Simulation summary

Cl6 Cr1 Ti1, ultrathin sheet by PBEsol+SOC (remark: doubtful: the cell and its end members may not have kept one structure) -> mixing enthalpy ΔH_mix with respect to CrCl3 and TiCl3 in the same 2D structure 17.49 meV/atom